[LAK] monoclinic K2Rh2Se3S (Cm) (remark: doubtful: it includes the strain energy of another functional's geometry): energy of mixing from KRhSe2 and KRhS2 in the P-3m1 structure = 7.903 meV/atom